First-principles data

r2SCANh, of the electrons alone, at long wavelengths gives trigonal NbGa3Ba3Si2O14 in P321 a Δn of 0.049 and a n of 1.807.
r2SCAN+U predicts that NiTeO4 in P2/c (remark: without LO-TO splitting) has a highest phonon wavenumber at q = 0 (without LO–TO splitting) of 774 cm-1.